| crystal | symmetry | case | method | result | measured |
|---|---|---|---|---|---|
| Zr2InC MAX phase | - | - | r²SCAN | surface energy of the easiest face's energetically favored termination at the upper limit of the C chemical potential 0.88 J m-2; electron work function for the energetically most favorable surface orientation and termination in the carbon-rich limit 4.25 eV | - |
| delafossite YCuO2(01-12) | R-3m | - | the study of adsorption in HSE06 (starting from r2SCAN's structures) | Ead of H using HSE06 1.05 eV | - |
| Y6GaS5 | C2/m | neutral gallium vacancy | r2SCAN+rVV10 | change in net spin moment caused by a single vacancy 0.00 μ_B | - |
| monoclinic AlNbO4 | - | - | derived from HSE06, and from the study of self-trapping (r2SCAN, with the carrier's self-interaction removed), with any spin-orbit correction | computed band gap (including any spin-orbit correction) minus the self-trapped hole level depth 3.34 eV | - |
| Bi2WO6 | Aea2 | - | HSE06 | E_form of the lowest-energy stoichiometric antisite pair 1.87 eV | - |
| Fe3ZnC | R-3m | (10-11) surface | r²SCAN | r2SCAN molecular adsorption energy of NH3 -0.93 eV | - |
| NaCeS2 | R-3m | - | r²SCAN | ρ_calc 3.79 g/cm^3; energy relative to competing phases -81 meV atom⁻¹; E_coh 4.83 eV atom⁻¹ | - |
| Ta4NiB(102) | P4/nbm | without spin polarization | r²SCAN | work function Φ 3.92 eV | - |
| Pb4SCl6 | Cm | - | r2SCAN+rVV10 | ρ_calc 6.09 g/cm^3; energy relative to competing phases 24 meV atom⁻¹; E_coh 3.42 eV atom⁻¹ | Pb4SCl6 (orthorhombic, Imm2): density = 6.08 g/cm³ (directly measured) |
| Ba2V2O7 | P-1 | - | r2SCAN+U | ρ_calc 4.50 g/cm^3; energy relative to competing phases -19 meV atom⁻¹ | - |
| Nb3Se4 | P6_3/m | - | r²SCAN | shear modulus 45 GPa; Young's modulus E 113 GPa | - |
| Ca3Pd2Cu(101) | Pnma | - | RPBE | N adsorption energy (RPBE) 0.08 eV | - |
| TiSnO4(021) | Pmn2_1 | - | r²SCAN | specific surface energy 1.15 J m-2 | - |
| Y3CuGe2 | Pnma | - | r2SCAN+rVV10 | ρ_calc 5.83 g/cm^3; energy relative to competing phases 11 meV atom⁻¹; E_coh 5.05 eV atom⁻¹; DOS at EF 0.55 per eV per atom | - |
| Li2Mg2Ag5(1-11) | P-1 | - | r²SCAN | specific surface energy 0.88 J m-2 | - |
| CdAlSbSe | R3m | - | r2SCANh | computed smallest direct band-gap energy Eg,dir 1.38 eV; ρ_calc 4.90 g/cm^3; energy relative to competing phases -29 meV atom⁻¹ | - |